Computed values

P–Ti pair (neutral atoms, isolated), lowest electronic state found, relative to the separated-atom limit by scalar-relativistic LDA (remark: not checked against measurements) => V(r = 0.15 Å) 11350.7 eV, V(r = 0.2 Å) 6496.9 eV, V(r = 0.25 Å) 4133.1 eV, V(r = 0.3 Å) 2809.0 eV, V(r = 0.35 Å) 1915.8 eV, V(r = 0.4 Å) 1344.6 eV
S–Ti pair (neutral atoms, isolated), lowest electronic state found, relative to the separated-atom limit by scalar-relativistic LDA (remark: not checked against measurements) => V(r = 1 Å) 65.95 eV, V(r = 1.1 Å) 40.54 eV, V(r = 1.2 Å) 25.29 eV, V(r = 1.3 Å) 14.52 eV, V(r = 1.4 Å) 6.800 eV, V(r = 1.5 Å) 1.638 eV
F–Cu pair (neutral atoms, isolated), lowest electronic state found, relative to the separated-atom limit by scalar-relativistic CCSD(T) (remark: not checked against measurements) => V(r = 0.45 Å) 688.7 eV, V(r = 0.5 Å) 491.1 eV, V(r = 0.6 Å) 266.2 eV, V(r = 0.7 Å) 153.7 eV, V(r = 0.8 Å) 91.34 eV, V(r = 0.9 Å) 53.60 eV
an isolated pair of neutral K and Cu atoms, lowest electronic state found, relative to the separate atoms by scalar-relativistic Hartree-Fock (remark: not checked against measurements) => V(r = 1.8 Å) 4.086 eV, V(r = 2 Å) 2.320 eV, V(r = 2.2 Å) 1.299 eV